| compound | case | theory | remark | result |
|---|---|---|---|---|
| otherwise H-covered Si(001)-2×1 | reaction BH3(g) → BH2* + H* (dissociative adsorption; BH2 goes to the Ge atom and H to the Si atom) at the two atoms of one dimer (bare Si and bare Ge), 2.36 nm² cell | HSE06-D3(BJ)//r2SCAN+rVV10 | r2SCAN+rVV10 missed its lab check on barriers; other bonds change too | reverse activation energy 0.27 eV |
| GaN(0001) with 75% of the surface Ga atoms terminated by OH and 25% by H₂O | etch step *Ga + *OH + HF(g) → *Ga-F + H2O(g) (HF turning OH into H2O), 1.05 nm² cell | HSE06-D3(BJ)//r2SCAN+rVV10 | not checked against measurements; a higher saddle may lie on the way; the polar slab has an unscreened field; the saddle covers only a later part of the step; the saddle covers only part of the step; the surface is metastable, as it has a lower form | ETS − E_products(ads) 0.07 eV |
| H-covered GaN(0001), with one In atom in the nearest like top site that isn't bonded to the site | reaction H* + H* → H2(g) (recombinative desorption) at two neighbouring top atoms (Ga-H and Ga-H), H on three top atoms in four, 1.05 nm² cell | HSE06-D3(BJ)//r2SCAN+rVV10 | r2SCAN+rVV10 missed its lab check on barriers; a state may be no true minimum | barrier for the back reaction of the adsorbed products 0.33 eV |
| a Si dangling bond (backed by two O and one Si) near the interface of SiO2 on Si0.75Ge0.25(110) strained to Si | 1.4 Å into the amorphous SiO2 from interface 1, total charge 0, reaction: Si-H + H2O → Si-OH + H2 | r2SCAN+rVV10 | one path at one site in one model; the products have a lower arrangement; not checked against measurements | reverse activation energy 1.72 eV; energy difference between final and initial states, E_f − Ei -0.07 eV |
| Si dangling bond backed by two C and one N near the nitrided SiO$_2$/4H-SiC(11$\bar{2}$0) interface | 0.6 Å into the 4H-SiC from interface 2, total charge 0, reaction: Si• + H2 → Si-H + H | HISS | one path at one site in one model; the end was held apart, and is no minimum; a doubtful saddle; no saddle lies above both ends; the same calculation in HSE06 missed its lab check | reverse activation energy 0.00 eV |
| 4H-SiC(0001):H (1 H per top Si) | etch step (*C)2SiF2 + HF(g) + H2O(g) → (*C)SiF3 + *CH + H2O(g) (HF breaking the Si-C back bond, with H2O as the proton's relay; once the site has reacted with 1 HF), 0.98 nm² cell | RPBE//r2SCAN+rVV10 | r2SCAN+rVV10 missed its lab check on barriers; on the hexagonally stacked one of this polytype's two terraces; other bonds change too | transition-state energy relative to the adsorbed products 3.17 eV |
| Ga3≡N• dangling bond near the SiO₂/GaN(11̄00) interface | 0.8 Å into the GaN from interface 1, total charge 0, reaction: N• + H2 → N-H + H | r2SCAN | one path at one site in one model; the products have a lower arrangement; not checked against measurements | reverse activation energy 0.45 eV; energy difference between final and initial states, E_f − Ei -0.38 eV |
| bare (001) surface of monoclinic HfO₂ | etch step *OH + *OH → *O + H2O(g) (H2O forming from OH and a neighbouring OH; once the site has reacted with 2 HBr), 1.06 nm² cell | r2SCAN+rVV10 | not checked against measurements; the initial surface may have a lower form; the product is barely a minimum; the surface is metastable, as it has a lower form | ETS − E_products(ads) 0.00 eV |